DFT results

| formula | symmetry | case | theory | remark | top optical phonon [cm⁻¹] |
|---|---|---|---|---|---|
| rhombohedral Ta₂Nb₅ | R3̄m | - | DFT-PBEsol | without LO-TO splitting | 204 |
| tetragonal TaAg₂Cu₃ | P4mm | at a pressure of 4 GPa | DFT-PBEsol | without LO-TO splitting | 240 |